Simulation summary

anti-CdI2-type dititanium monoxide (P-3m1), shear strain of +3% between the [11-20] and [1-100] directions by r2SCAN meta-GGA => mean nearest-neighbour (NN) spacing 2.115 angstrom, distance from oxygen to the closest atom in its first coordination shell 2.115 angstrom, distance from oxygen to the furthest atom in its first coordination sphere 2.166 angstrom